When a C atom (bonded to 3 H and Ga; C-Ga 2.00 Å; one of 2 alike) of intact adsorbed GaMe3 on (10-10) face of beta-Si3N4 bearing 4.5 NH2 and 4.5 NH species per square nanometre (θ = 0.76 nm⁻²) is calculated with HSE06 ΔSCF on r2SCAN+rVV10 geometries (remark: its lab check passed, but had no case like this), the E_B(C 1s) (adsorbate-free surface E_vac = 0, calibrated to one experimental line) is 287.66 eV.